r2SCAN+rVV10 gives CoAlTe3 (R3m, #160) a calculated minimum direct band gap of 0.87 eV.